Within LAK on r2SCAN geometries, an O atom (neighbours Ga at 1.85 Å (which has 4 O), Ga at 1.93 Å (5 O), Ga at 1.99 Å (4 O); 2.76 Å from the defect) at an O vacancy holding one H (charge 0; as H on metal; the missing O was bonded to 3 Ga; nearest metals Ga at 1.8 Å, Ga at 2.1 Å, Ga at 2.1 Å, In at 3.2 Å and Ga at 3.4 Å) in amorphous In-Ga oxide (In:Ga = 1:5) (remark: not checked against measurements; a learned potential made the glass; it may ionize in a larger cell; this form is never the stable one in HSE06) is found to have a ¹⁷O isotropic hfcc of -77.3 MHz, a ¹⁷O hyperfine coupling A_xx (smallest-magnitude principal value) of -71.3 MHz, a principal ¹⁷O HFCC (middle in magnitude) of -71.8 MHz and a largest-magnitude principal value of the ¹⁷O hyperfine tensor of -88.7 MHz.
An O atom (neighbours Ga at 1.81 Å (which has 4 O), Zn at 1.88 Å (4 O), Ga at 1.88 Å (3 O); 2.51 Å from the defect) at an O vacancy with one H 3.0 Å away (charge 0; as H on metal; the missing O was bonded to 2 Ga and 2 Zn; the metals nearest to the vacant site are Ga at 1.9 Å, Zn at 2.1 Å, Ga at 2.1 Å, Zn at 3.2 Å and Ga at 3.2 Å) in gallium zinc oxide (amorphous, 2 Ga per 1 Zn) was studied in LAK on r2SCAN geometries (remark: not checked against measurements; a learned potential made the glass; this form is never the stable one in HSE06), where its ¹⁷O isotropic hfcc equals -23.8 MHz, its ¹⁷O hyperfine coupling A_xx (smallest-magnitude principal value) equals -16.8 MHz, its principal ¹⁷O HFCC (middle in magnitude) equals -17.0 MHz and its largest-magnitude principal value of the ¹⁷O hyperfine tensor equals -37.6 MHz.